Calculated properties

HfZrPdS6 [P1], +2% biaxial strain in the (010) plane
functional: rev-vdW-DF2
remark: doubtful: it relaxed to a cell whose proportions differ from the given one's by over 8%
electron band mass: 0.40 m₀

Al<sub>4</sub>Si<sub>3</sub>GeO<sub>14</sub> [R-3m], at the lattice parameters of Sc<sub>4</sub>Si<sub>3</sub>GeO<sub>14</sub>
functional: GW (G0W0@PBE)
calculated band gap E<sub>g</sub>: 4.3 eV

Mn<sub>3</sub>HgS<sub>2</sub>Se<sub>2</sub> [R3m]
functional: SevenNet-0 (machine-learned potential)
wavenumber of the lowest-lying optical phonon at the Brillouin zone centre (negative if imaginary): 25.54 1/cm

SrPtO<sub>3</sub> [P6<sub>3</sub>22], at the lattice parameters of CaPtO<sub>3</sub>
functional: HSE06
remark: doubtful
electron band mass: 1.73 m₀

Y<sub>2</sub>AuPd<sub>3</sub> [P4mm], uniaxially strained by +1.5% along [100], zero transverse strain
functional: r²SCAN+SOC
remark: doubtful
DOS near E<sub>F</sub> (about ±0.2 eV): 0.400 states/eV per atom

Ta<sub>4</sub>Fe<sub>5</sub>Ge [P4/mmm]
functional: PBEsol
mean atomic volume: 13 Å^3/atom

Fe5Co2Ni [R3m], +3.6% biaxial strain in the (0001) plane
functional: PET-OMat-S (machine-learned potential)
strain energy per atom: 32.67 meV per atom
average in-plane stress (σ<sub>xx</sub> + σ<sub>yy</sub>)/2 (tensile > 0): 12.13 GPa

Nb2MnRu3 [P4/mmm]
functional: PET-OMat-S (machine-learned potential)
remark: not the ground state
bulk modulus B<sub>0</sub>: 204 GPa

Sc<sub>4</sub>PSe<sub>3</sub> [I4/mmm]
functional: r2SCAN
mean atomic volume: 20 Å^3/atom

MnRhIr<sub>6</sub> [Fmmm]
functional: GAM
DOS near E<sub>F</sub> (about ±0.2 eV): 1.044 states/eV per atom
spin polarisation in the vicinity of the Fermi level: 5.04 %
maximum spin magnetic moment on a single atom: 3.358 Bohr magnetons

SeO<sub>2</sub> [Aea2]
functional: LDA
remark: doubtful
hole effective mass (harmonic mean over directions): 1.635 m₀

rock-salt SrO [Fm-3m]
functional: r²SCAN+rVV10
calculated band gap E<sub>g</sub>: 3.7 eV
measured: band gap 5.8 eV

VRe [Pm-3m]
functional: revTPSS
E<sub>f</sub>: -0.4 eV atom⁻¹

Ni3AgCuGa3 [Pmm2], +0.75% biaxial strain in the (100) plane
functional: PBEsol
mean atomic volume: 13 Å^3/atom

Pd<sub>2</sub>In<sub>3</sub> [P-3m1], (0001)-plane biaxial strain: +1.2%
functional: r2SCAN
mean atomic volume: 20 Å^3/atom

YO2 [C2/m]
functional: MS-PBEl
E<sub>f</sub>: -3.0 eV atom⁻¹

TaPd [R-3m]
functional: vdW-DF3-opt1
mean atomic volume: 16 Å^3/atom

MnRhP [P-62m]
functional: HSE12s
remark: doubtful
mean atomic volume: 14 Å^3/atom

VSi<sub>2</sub>C<sub>3</sub> [Cmc2<sub>1</sub>], Cmc21-type order, 33% pairs of dissimilar atoms
functional: PBEsol
mean atomic volume: 11 Å^3/atom

rutile (TiO<sub>2</sub>)
functional: LDA
remark: doubtful: it includes the strain energy of another functional's geometry
structural energy difference relative to the Pbcn form: 9.43 meV per atom

NaNbS<sub>2</sub> [P-6m2]
functional: LDA
remark: doubtful: it includes the strain energy of another functional's geometry
E<sub>f</sub>: -1.4 eV atom⁻¹

Mo<sub>2</sub>FePt<sub>9</sub> [P4/mmm]
functional: PET-OMat-S (machine-learned potential)
remark: without LO-TO splitting
highest phonon wavenumber at q = 0 (without LO–TO splitting): 187 1/cm

Nb<sub>2</sub>Os<sub>3</sub>Sn<sub>2</sub> [R3m]
functional: r2SCAN
E<sub>f</sub>: -0.2 eV atom⁻¹

NaCrHfTe<sub>4</sub> [Cm], ferromagnetically ordered
functional: HISS
magnetic moment per atom: 0.4 μB per atom